TmFeH4 [Cmcm] | DFT (r2SCAN) | calculated density: 8.16 g/cm^3 | E_hull (compound itself excluded from the hull): 36 meV atom⁻¹ | N(EF): 0.14 per eV per atom
Zr2Fe2Ca3SiO12(100) [#142] | DFT (r2SCAN) (remark: may be polar) | surface energy γ: 1.4 J/m²
Y2Ti3O9 [Pna21] | r2SCAN+rVV10 | bulk modulus: 179 GPa
Ni34Mn3O40 [I4/mmm] | r2SCAN+U | net spin moment: 0.0 μ_B/atom
Ag3BiTe4 [C2/m] | r2SCAN+rVV10 | ΔEf: -0.1 eV atom⁻¹
Mg5NdSb4 [#164] | DFT (r2SCAN) | room-temperature resistivity: 58 uOhm cm
Co3GdSi2 [#74] | DFT (r2SCAN) | smallest principal value of the plasma frequency tensor: 1.81 eV | plasma frequency maximized over polarization directions: 3.43 eV | ωp (E ∥ a): 3.43 eV | ωp,b: 1.81 eV | c-axis plasma frequency: 1.86 eV | root-mean-square Fermi speed ⟨v_F²⟩^(1/2): 3.64 10⁵ m/s
FeMn3Ge2 [#72] | DFT (r2SCAN) | net spin moment: 0.0 μ_B/atom
Au3Rb3As2 [#166] | r2SCAN+rVV10 | cell volume per atom: 29 Å3/atom
Sc4LiGeTe4 [#87] | r2SCAN+rVV10 | net spin moment: 0.0 μ_B/atom
Sn2Lu2O7 [#227] | hybrid DFT (HSE06) | calculated direct band gap: 4.40 eV
Y2Ge(001) [#62] | r2SCAN+rVV10 | surface energy γ: 1.2 J/m²
CaFe2O4-type Y2SrO4 | r2SCAN with independent particles and HSE06's gap, at 589 nm | optical birefringence at λ = 589 nm (provided ħω is below the direct bandgap): 0.036 | refractive index at 589 nm (for photon energies below the direct gap): 1.94
Ti3NbC4 [Cmmm] | G0W0 from r2SCAN | G0W0 quasiparticle lifetime of electrons 2 eV above the Fermi level: 10.4 fs | G0W0 electron inelastic mean free path at 2 eV: 4.7 nm | G0W0 electron inelastic mean free path at 5 eV: 1.4 nm | τh at 2 eV (G₀W₀): 15.2 fs | inelastic scattering length of holes at 2 eV in the G0W0 approximation: 10.4 nm
In2ZrSe3 [P21/m], (001) surface | DFT (r2SCAN) | surface energy γ: 0.1 J/m²
MgAlCrS4 [Imma] | r2SCAN+rVV10 | maximum local magnetic moment: 2.77 Bohr magnetons | saturation magnetisation μ_0M_s: 0.00 T | energy change from FM to the most stable non-FM ordering: -7 meV per magnetic atom
YMo2Al4 [I4/mmm] | isotropic Eliashberg theory in r2SCAN | isotropic Eliashberg Tc: 0.0 K
Pb3ZnTa2O9 [Cm] | HSE06, on the structure from r2SCAN | high-frequency dielectric constant (HSE06): 5.30
WBi2O6 [#29] | r2SCANh | static relative permittivity: 42; vs experiment: static permittivity = 60 (russellite, 298 K)
orthorhombic SiP [#36] | r2SCAN+rVV10 | bulk modulus: 36 GPa
Ca3(BO3)P [P63/mmc], temperature: 600, carriers: electrons, doping: 19 | AMSET, without screening, in r2SCAN with spin-orbit coupling | μe (AMSET, 600 K): 3 cm² V⁻¹ s⁻¹ | Seebeck coefficient calculated with AMSET at 600 K and an electron concentration of 10¹⁹ cm⁻³: -479 μV K⁻¹ | maximum n-type power factor at 600 K (AMSET): 5.4 μW/(cm K²)
SnS2C2N2 [#2] | HSE06 with spin-orbit coupling where it matters, averaged at 300 K | average effective mass of holes with the HSE06 hybrid functional: 0.99 mₑ
Yb2ZnSe4 [Fd-3m], (210) surface | DFT (r2SCAN) | surface energy γ: 0.5 J/m²
Mg3CaO4 [#44] | DFT (r2SCAN) | ΔEf: -2.9 eV atom⁻¹